Computed values

reaction Ir(cod)(Cp)* → Ir(Cp)* + cod* on Ir(211), cod: 1,5-cyclooctadiene
functional: harmonic transition-state theory on RPBE//rev-vdW-DF2
remark: a lower path, on which other bonds change too, may exist; only an estimate, as no saddle converged
log₁₀ of the forward rate constant k_f (s⁻¹) at 200 °C: -20.1
log₁₀ of the forward rate constant k_f (s⁻¹) at 300 °C: -14.0
log₁₀ of the forward rate constant k_f (s⁻¹) at 400 °C: -9.6
log10(k_rev/s⁻¹) at 300 °C, per site at unit coverages: -41.5
log10 γ at 300 °C, γ = reaction probability per gas-surface collision: -33.3

0.25 ML O(hcp)/Ru(0001) in the (2×2) phase, reaction RuCp2 → C10H9Ru* + H* (by C-H scission, on the surface's metal atoms; RuCp2 = bis(cyclopentadienyl)ruthenium), surface cell area 1.01 nm², p = 10 Pa
functional: transition-state theory on rev-vdW-DF2//r2SCAN+rVV10
remark: this method missed its lab check on sticking probabilities; assumes that the H is carried off
log10 of the site-normalized net reaction rate in s⁻¹ at 150 °C, with competing channels neglected: 4.2
log10 of the site-normalized net reaction rate in s⁻¹ at 250 °C, with competing channels neglected: 4.2
log10 of the site-normalized net reaction rate in s⁻¹ at 350 °C, with competing channels neglected: 4.1
log10 of the site-normalized net reaction rate in s⁻¹ at 450 °C, with competing channels neglected: 4.0